Simulation summary

We ran HSE06 on the Sr_Zr-C_O associate in monoclinic ZrO₂ (P2₁/c) (charge -1, spin 1/2, on the O site with 3 Zr at a mean 2.09 Å, about C1 symmetry, nucleus: Zr with 6 O at 2.04 to 2.32 Å and 1 C at 2.27 Å, 2.27 Å from the atom with the most spin) (remark: the isotropic part is numerically unsure by about 3 MHz; the isotropic part lacks core polarization) and found that its isotropic component of the ⁹¹Zr hyperfine tensor is 13.4 MHz.